Simulation summary

gaseous Se(vinyl)2⁻, doublet, anion of: divinylselenium
functional: ωB97X-D3(BJ)
remark: the ion is at best metastable
zero-point energy: 2.190 eV

gaseous IF5⁺, doublet, cation of: iodine pentafluoride
functional: ωB97X-D3(BJ)
zero-point energy: 0.326 eV
lowest harmonic wavenumber: 139 cm-1
highest harmonic wavenumber: 791 cm-1

gaseous TiF2(NMe2)⁺, singlet, cation of: (dimethylamido)difluorotitanium
functional: ωB97X-D3(BJ)
zero-point energy: 2.381 eV

gaseous TaF5(AsH3), name: (arsine)pentafluorotantalum
functional: ωB97X-D3(BJ)
zero-point energy: 0.983 eV

gaseous WO2(NH2)2, name: diamidodioxotungsten
functional: ωB97X-D3(BJ)
zero-point energy: 1.566 eV

gaseous Sb(OEt)⁺, doublet, cation of: ethoxoantimony
functional: ωB97X-D3(BJ)
zero-point energy: 1.911 eV

gaseous GeI⁻, triplet, anion of: iodogermylidyne radical
functional: ωB97X-D3(BJ)
zero-point energy: 0.012 eV
harmonic wavenumber: 187 cm-1

gaseous Ru(OH)⁻, quintet, anion of: hydroxoruthenium
functional: ωB97X-D3(BJ)
remark: a ground state's spin is unsure
zero-point energy: 0.301 eV

gaseous [(NbF5)2]⁺, doublet, cation of: niobium pentafluoride dimer
functional: ωB97X-D3(BJ)
zero-point energy: 0.650 eV

gaseous Ni(CO)3(OH2)⁻, doublet, in loosely held pieces, anion of: aquatricarbonylnickel
functional: ωB97X-D3(BJ)
zero-point energy: 1.263 eV

gaseous TeCl4⁻, doublet, anion of: tellurium tetrachloride
functional: ωB97X-D3(BJ)
zero-point energy: 0.102 eV
lowest harmonic wavenumber: 43 cm-1
highest harmonic wavenumber: 310 cm-1

gaseous Zr(OMe)4(CO), name: carbonyltetramethoxozirconium
functional: ωB97X-D3(BJ)
zero-point energy: 4.683 eV

gaseous ZrF4(NCMe)⁺, doublet, rearranged, cation of: (acetonitrile)tetrafluorozirconium
functional: ωB97X-D3(BJ)
zero-point energy: 1.536 eV

gaseous SiFBr3⁺, doublet, cation of: tribromofluorosilane
functional: ωB97X-D3(BJ)
zero-point energy: 0.191 eV
lowest harmonic wavenumber: 89 cm-1
highest harmonic wavenumber: 1007 cm-1

gaseous SnMe3(OSiMe3)⁺, doublet, cation of: trimethyl(trimethylsiloxo)tin
functional: ωB97X-D3(BJ)
zero-point energy: 6.055 eV

gaseous GaH(NMe2)2⁺, doublet, cation of: bis(dimethylamido)hydridogallium
functional: ωB97X-D3(BJ)
zero-point energy: 4.651 eV